DFT results

Interstitial H (H_{i}) in PbSnTe2 (P4/mmm, tetragonal) was studied in r2SCAN+rVV10, against HSE06's band edges, where its ΔE_form(H_i, q = +1) at the VBM equals 1.62 eV.

Within r2SCAN+rVV10, against HSE06's band edges, interstitial H (H_{i}) in K3InSb2 (Ibam, orthorhombic) is found to have a ΔE_form(H_i, q = +1) at the VBM of 0.56 eV.

Within r2SCAN, against HSE06's band edges, interstitial H (H_{i}) in Bi2O2Te (I4/mmm, tetragonal) is found to have a ΔE_form(H_i, q = +1) at the VBM of 0.99 eV.

Within r2SCAN+rVV10, against HSE06's band edges, interstitial H (H_{i}) in RhSbAs (P21/c, monoclinic) is found to have a ΔE_form(H_i, q = +1) at the VBM of 1.18 eV.

Within the study of a defect (r2SCAN+rVV10, against HSE06's band edges), interstitial H (H_{i}) in TbSb3Se6 (P21/m, monoclinic) is found to have a ΔE_form(H_i, q = +1) at the VBM of 0.83 eV and a defect formation energy E_f (E_F at midgap, most favorable chemical potentials) of 1.34 eV.

Interstitial H in AgCu2SbSe4 (I-42m) was studied in r2SCAN, against HSE06's band edges, where its ΔE_form(H_i, q = +1) at the VBM equals 1.09 eV.

Within r2SCAN+rVV10, against HSE06's band edges, interstitial H (H_{i}) in Bi4SiSe7 (P-3m1, trigonal) is found to have a ΔE_form(H_i, q = +1) at the VBM of -1.09 eV.

Within r2SCAN+rVV10, against HSE06's band edges, interstitial H in TiS2 (R-3m) is found to have a ΔE_form(H_i, q = +1) at the VBM of 0.33 eV.

Within r2SCAN, against HSE06's band edges, interstitial H in PtS (P42/m) is found to have a ΔE_form(H_i, q = +1) at the VBM of -0.12 eV.

Within r2SCAN, against HSE06's band edges, interstitial H (H_{i}) in wurtzite CdSe is found to have a ΔE_form(H_i, q = +1) at the VBM of 0.65 eV.

Within r2SCAN, against HSE06's band edges, interstitial H (H_{i}) in CoSbS (P213, cubic) is found to have a ΔE_form(H_i, q = +1) at the VBM of 0.64 eV.

Within r2SCAN+rVV10, against HSE06's band edges, interstitial H (H_{i}) in PrSF (P4/nmm, tetragonal) is found to have a ΔE_form(H_i, q = +1) at the VBM of 0.04 eV.

Interstitial H (H_{i}) in TbBi3S6 (P21/m, monoclinic) was studied in the study of a defect (r2SCAN+rVV10, against HSE06's band edges), where its ΔE_form(H_i, q = +1) at the VBM equals 0.18 eV and its defect formation energy E_f (E_F at midgap, most favorable chemical potentials) equals 1.08 eV.

Within the study of a defect (r2SCAN+rVV10, against HSE06's band edges), interstitial H (H_{i}) in BaErAuTe3 (Cmcm, orthorhombic) is found to have a ΔE_form(H_i, q = +1) at the VBM of 1.39 eV and a defect formation energy E_f (E_F at midgap, most favorable chemical potentials) of 1.77 eV.

Within r2SCAN+rVV10, against HSE06's band edges, interstitial H in Ag2HgGeTe2S2 (C2) is found to have a ΔE_form(H_i, q = +1) at the VBM of 0.61 eV.

Interstitial H in Na3TcN3 (P21/c) was studied in the study of a defect (r2SCAN, against HSE06's band edges), where its ΔE_form(H_i, q = +1) at the VBM equals -0.24 eV and its defect formation energy E_f (E_F at midgap, most favorable chemical potentials) equals 0.94 eV.